Computed values

Crystal & Symmetry & Theory & Result \\
\hline
V$_2$Cr$_2$Al & R$\bar{3}$m & r2SCAN+SOC & magnetic anisotropy constant -0.72 MJ/m³; magnetic anisotropy energy -0.076 meV per magnetic atom \\
Fe$_3$Ni$_3$Pd$_2$ & Pmmm & r²SCAN & states at the Fermi level per eV per atom of its element (Fe 3d) 0.56; states at the Fermi level per eV per atom of its element (Ni 3d) 0.46; states at the Fermi level per eV per atom of its element (Pd 4d) 0.18 \\
Na2CaPuF8 & I-4m2 & r2SCAN+U & volume 13.4 Å³ per atom \\
(NH$_4$)$_2$HPO$_3$·H$_2$O & P2$_1$/c & r2SCAN+rVV10 & mean electron mass 1.10 electron masses \\